Simulation summary

Crystal, Symmetry, Functional, Net moment [μB/atom]
HfMn2Si2, I4/mmm, DFT-r2SCAN, 0.87
Cr2NRh2, R-3m, DFT-r2SCAN, 0.00
CrF6Tc, C2/m, r2SCAN+U, 0.12
NbNi14Sc, P4/mmm, DFT-r2SCAN, 0.40
ordered Zr0.75Ti0.25, Cmcm, DFT-r2SCAN, 0.00
CaCd2NpO6, R3, r2SCAN+U, 0.10
LiMn2O2(PO4)2, P1, r2SCAN+U, 0.33
CoCs2NbS4, P-1, r2SCAN+rVV10, 0.25
Cu2Li2S4U, C2/m, DFT-r2SCAN, 0.00
As5EuTh4, C2/m, r2SCAN+rVV10, 0.00
Co2FeTi, P4/mmm, DFT-r2SCAN, 1.39
AlIrMnTa, F-43m, DFT-r2SCAN, 0.00